NaLiSnO3 (C2); DFT (LDA); mean atomic volume: 13.1 Å^3/atom
SnGa2Ni2 (P-3m1), (0001) biaxial strain, ε∥ = -4.5%, ε⊥ = 0; DFT-HSE06; lowest q = 0 optical phonon frequency ν_opt (minus sign if imaginary): 135.1 1/cm
sinoite (Si2N2O), (001) biaxial strain, ε∥ = +4.5%, ε⊥ = 0; B1WC; theoretical energy gap: 5.75 eV
YWN3 (P21/m); DFT-r2SCAN; bulk modulus B0: 101 GPa
Li2RaSiS4 (I-42m); PBEsol+SOC; mean atomic volume: 22.2 Å^3/atom
HgBiOTe (C2); DFT-r2SCAN; mean atomic volume: 24.7 Å^3/atom
B4Al3NP6 (R3m); HISS; theoretical lowest direct band-gap energy E_dir: 1.551 eV
Sb2S2Se (R-3m); rVV10; G_Hill: 22.82 GPa; polycrystalline Young's modulus (Hill): 57.28 GPa; C11: 89.02 GPa; C12: 29.56 GPa; C13: 23.19 GPa
AlLaO3 (P21/m); SCAN (remark: doubtful: it includes the strain energy of another functional's geometry); formation energy: -3.63 eV atom⁻¹ [observed: AlLaO3 (perovskite, R-3c): formation enthalpy = -1801.6 kJ/mol (298 K)]
Au2P2SeS3 (P1); r2SCAN+D3(BJ); mean nearest-neighbour distance of Se: 2.094 Å
Pt3YP (P4mm), (001) biaxial strain, ε∥ = -3%, ε⊥ = 0; r2SCAN+SOC; DOS near EF (about ±0.2 eV): 0.379 states/eV per atom; energy relative to the unstrained structure: 43.18 meV atom⁻¹; average in-plane stress (σxx + σyy)/2 (tensile > 0): -14.50 GPa
Ag7Pd (Fm-3m); HISS; lowest q = 0 optical phonon frequency ν_opt (minus sign if imaginary): 70.80 1/cm
Zn3BeTe4 (P-4m2); evGW@r2SCAN; theoretical lowest direct band-gap energy E_dir: 3.121 eV
NbYO4 (I41/amd); B1WC; theoretical lowest direct band-gap energy E_dir: 5.543 eV [observed: NbYO4 (C2/c): band gap = 4.1 eV]
zinc-blende GaN (F-43m); DD-r2SCANH; theoretical energy gap: 3.31 eV [observed: band gap = 3.3 eV (zincblende, 0 K)]
Hf3ScP4 (P3m1); DFT-HSE06; mean atomic volume: 18.1 Å^3/atom